Computed values

crystal & symmetry & case & functional & remark & theoretical electronic band gap [eV] \\
\hline
AgPtBa$_{6}$ & Amm2 & - & HSE06 hybrid DFT & - & 0.00 \\
ZnNiFe$_{2}$C & P4/mmm & - & r2SCAN meta-GGA & - & 0.00 \\
BiAg$_{2}$NaBr$_{4}$Cl$_{2}$ & P1 & - & DFT (PBEsol) & - & 2.03 \\
CoMn & Pmma & at 2 GPa & HSE06 hybrid DFT & - & 0.00 \\
PtRu$_{7}$ & P$\bar{6}$m2 & - & HSEsol+SOC & - & 0.00 \\
RbYSSe & R3m & - & revPBE0 & - & 3.75 \\
CoCu$_{7}$ & Fm$\bar{3}$m & on the lattice of Rh7Co & HSE06 hybrid DFT & - & 0.00 \\
SnHgPb$_{3}$Te$_{5}$ & R3m & - & r2SCAN meta-GGA & doubtful: the gap is so narrow that the bands may be crossed or inverted & 0.10 \\
PdNbTa & P4/nmm & - & HSE12 & - & 0.00 \\
Sr6SbAs2Br3 & C2/m & - & DD-RSH-CAM+SOC & - & 2.23 \\
Ti$_{4}$C$_{2}$GeZn & P$\bar{6}$m2 & - & HSE06 hybrid DFT & - & 0.00 \\
ZrTaHfSi$_{6}$ & P2 & on the lattice of HfTaVSi6 & DFT (PBEsol) & - & 0.00 \\